Compound	Case	Functional	Remark	Iridium-carbon distance in the activated complex (bond being broken) [Å]	abs(ν_imag) at the TS, rigid slab [cm-1]	Bader charge on the adsorbate in the transition state (net) [e]	ZPE correction to Ea,fwd [eV]
reaction Ir(acac)(CO)* → Ir(acac)* + CO* on Al/Ir-terminated IrAl(110)	acac: acetylacetonate	rev-vdW-DF2	the barrier may be far too high, as the path may not begin at the reactant's lowest pose	2.73	42	-1.14	0.03
the reaction Ir(MeCp)(cod)* → Ir(MeCp)* + cod* on Ir(111)	cod: 1,5-cyclooctadiene	rev-vdW-DF2	DFT didn't follow the whole path	2.31	167	0.50	-0.10